Task: estimate the HISS result for an interstitial O₂ in amorphous InGaZnO_x (In:Ga:Zn = 3:1:1) (adjacent to a void, where the charge 0 state is a triplet O₂ molecule with no metal bound to either O, Fermi energy at the conduction band edge, relative to gaseous O₂) (remark: a learned potential made the glass; not checked against measurements, and a related check on crystals missed; without dispersion; one site in one model).
Answer: formation energy of the defect in the 0 charge state 0.65 eV, formation energy of the defect in the -1 charge state 0.21 eV and formation energy of the defect in the -2 charge state -0.09 eV

Q: What does rev-vdW-DF2 give for SiH₂Cl adsorbed on the W (110) facet (remark: this method missed its lab check; some starts fell apart, so it may be short-lived)?
A: The formation energy referenced to gas-phase SiH₄, HCl and H₂ is -3.15 eV.

Q: What does rev-vdW-DF2 give for Rh(C₂H₄)(acac)(ads) on Rh(211) (acac: acetylacetonate) (remark: this method missed its lab check)?
A: The formation energy (reference phases: Rh(s), CH₄(g), H₂O(g), H₂(g)) is 5.11 eV.

Q: What does HSE06 give for oxygen interstitial near the heterointerface of an amorphous Al₂O₃ film on amorphous InGaZn₄O₇ (2.5 Å into the amorphous InGaZn4O7 from interface 2, bonded to 3 In at charge 0, bonded to 3 In at charge -2, Fermi level at the VBM of amorphous InGaZn4O7, against O2 molecules) (remark: one site in one model; not checked against measurements)?
A: The formation energy, charge state -1 is 3.09 eV.

Q: What does HISS give for H interstitial near the interface of SiO₂ and Si₀.₇₅Ge₀.₂₅(110) strained to Si (0.1 Å into the Si0.75Ge0.25 from interface 2, bonded to 2 Si at charge +1, bonded to 1 Si at charge -1, Fermi level at the VBM of Si0.75Ge0.25, against H2 molecules) (remark: one site in one model; not checked against measurements)?
A: The formation energy, charge state 0 is 1.52 eV and the formation energy, charge state -1 is 2.00 eV.

Task: estimate the rev-vdW-DF2 result for AlBr₂ adsorbed on the Mo (110) facet (remark: this method missed its lab check; some starts fell apart, so it may be short-lived).
Answer: energy of formation from Al(s), HBr(g) and H₂(g) -3.92 eV

Q: What does rev-vdW-DF2 give for CHF₂ adsorbed on the Ir (211) facet (remark: this method missed its lab check)?
A: The formation energy referenced to gas-phase HF, CH₄ and H₂ is 1.32 eV.

Task: estimate the optB88-vdW//rev-vdW-DF2 result for CH₂C adsorbed on the Al/Co termination of CoAl(110) (remark: the same calculation in rev-vdW-DF2 missed its lab check).
Answer: energy of formation from CH₄(g) and H₂(g) 1.78 eV

Task: estimate the RPBE//rev-vdW-DF2 result for CH₃CH₂CH₂C adsorbed on the Ru (10-11) facet (remark: the same calculation in rev-vdW-DF2 missed its lab check).
Answer: energy of formation from CH₄(g) and H₂(g) 2.92 eV

Q: What does DD-PBE0 give for Cl interstitial in amorphous In-Zn-O (In:Zn = 1:3) (at a site where it rests at charge -1 as a chloride ion, with Cl bonded to Zn at 2.26 Å, Zn at 2.62 Å, Zn at 2.79 Å, In at 2.83 Å, Fermi level at the conduction band minimum, against ½Cl2) (remark: a learned potential made the glass; not checked against measurements; one site in one model; includes a lasting rearrangement of the glass)?
A: The formation energy of the defect in the -1 charge state is -0.41 eV.

Task: estimate the r2SCAN result for Cl on O's site in amorphous In-Ga-Zn oxide (In:Ga:Zn = 4:1:1) (at an O site originally bonded to In at 2.13 Å, In at 2.18 Å, In at 2.26 Å, In at 2.32 Å, Fermi level at the conduction band minimum, against ½Cl2 and ½O2) (remark: a learned potential made the glass; not checked against measurements; one site in one model; may include the glass's own relaxation).
Answer: formation energy of the defect in the +1 charge state 1.61 eV

Q: What does RPBE//rev-vdW-DF2 give for N(CH₃)₂ bound to the (001) face of β-Mo₂N terminated by both molybdenum and nitrogen (remark: the same calculation in rev-vdW-DF2 missed its lab check)?
A: The formation energy referenced to gas-phase CH₄, NH₃ and H₂ is 2.11 eV.